- Fe2IrRh6 in C2/m: MACE-MPA-0 (machine-learned potential) heat of formation -0.01 eV per atom